Computed values

- Si (Fd-3m, No. 227), silicon recoil atom, E_PKA = 27.1 eV, one run, T = 0 K, 144 atoms, CN = 4 (Si), initial velocity along [-0.04 -0.73 1], 35° off the PKA→bonded neighbor vector, impact parameter b = 0.6 Å to Si 3.8 Å ahead: r2SCAN molecular dynamics (remark: from the last frame, without relaxing) number of silicon vacancies remaining 1, residual misplaced atom count (interstitial, shifted or anti-site) 1, number of atoms that replaced another atom of the same element 2, final displacement of the primary knock-on atom 4.3 Å